Calculated properties

According to DFT-PBEsol, CuCsGeF₆ (#149) has a theoretical band gap of 0.62 eV.
According to HSEsol, Nb₃TaAs₄Se₄ (#5) (under 10 GPa pressure) has a theoretical band gap of 0.00 eV.
At the DFT (LDA) level, MgB₂GeO₆ (#148) (+1.5% [11̄00]/[0001] shear strain) shows a theoretical band gap of 4.50 eV.
In the lab, unstrained Zr2Si (tetragonal, I4/mcm) shows a band gap of 0 eV (metallic, no gap). According to DFT (LDA), dizirconium silicide (#140) (under uniaxial strain of -2.4% in the [110] direction) has a theoretical band gap of 0.00 eV.
At the HSE03 level, tantalum niobium selenide (TaNbSe) (#74) shows a theoretical band gap of 0.00 eV.
According to DFT (LDA), barium tin oxide (Ba₆SnO₈) (#225) has a theoretical band gap of 1.58 eV.
At the DFT-HSE06 level, niobium chromium molybdenum boride (Nb₄CrMoB₄) (#83) (constrained to the Nb₄CrCuB₄ lattice) shows a theoretical band gap of 0.00 eV.
As measured, unstrained SnO2 (rutile, P42/mnm) has a band gap of 3.7 eV (0 K). According to HSE12s, pyrite-type tin dioxide (#205) (+3.38% [110]/[001] shear strain) has a theoretical band gap of 2.99 eV.
According to DFT-HSE06, Pb3CdSe4 (P4/mmm) (-3% uniaxial strain along [110]) (remark: doubtful) has a theoretical band gap of 0.21 eV.
According to DFT-HSE06, VRuCoSi3 (Pmm2) has a theoretical band gap of 0.00 eV.
At the DD-PBE0 level, Y2O2Te (I4/mmm) (-1% biaxial strain in the (110) plane) shows a theoretical band gap of 1.88 eV.
At the HLE17 level, WSnS₂Se₂ (#12) shows a theoretical band gap of 0.00 eV.
At the AM05 level, ZrPdSi (Pnma) shows a theoretical band gap of 0.00 eV.
According to DFT-PBEsol, TiSi₂O₆ (#5) has a theoretical band gap of 4.27 eV.
According to PBEsol+DMFT, Pt₂Ni₃ intermetallic (#139) (constrained to the Pt₂Ag₃ lattice) has a theoretical band gap of 0.00 eV.
According to SOGGA, V₂Zr₂SSe₇ (#156) has a theoretical band gap of 0.00 eV.
At the DFT-HSE06 level, chromium nickel fluoride (CrNiF₆) (#148) (biaxial ε_∥ = -3%, (0001) plane) shows a theoretical band gap of 2.69 eV.
According to DFT-r2SCAN, potassium strontium phosphide (KSrP) (#129) has a theoretical band gap of 1.51 eV.
At the DFT-PBEsol level, MoCu₃Al₆ intermetallic (#156) shows a theoretical band gap of 0.00 eV.
According to DFT-HSE06, sodium zinc manganese chloride (Na₂ZnMnCl₆) (#146) (constrained to the Na₂CdMnCl₆ lattice) has a theoretical band gap of 3.97 eV.
At the DFT-r2SCAN level, Ta₄IrRhCo₂ intermetallic (#38) (constrained to the Zr₄IrRhCo₂ lattice) shows a theoretical band gap of 0.00 eV.
At the DD-RSH-CAM level, VTaP₂O₁₀ (#99) (under 4 GPa pressure) shows a theoretical band gap of 4.32 eV.
According to DFT-PBEsol, Fe₇Co₅PdNi intermetallic (#99) has a theoretical band gap of 0.00 eV.
At the DFT-PBEsol level, cesium potassium fluoride (Cs₃KF₄) (#160) shows a theoretical band gap of 5.17 eV.